Computed values

When Fm-3m Pd(100) on Cmc21 K2Se3(110), fit 3 is calculated with r2SCAN+rVV10 with HSE06 band edges (remark: this method failed a lab check: a barrier's change between two metals on one substrate), the electron Schottky barrier is 0.892 eV and the hole Schottky barrier is 0.591 eV.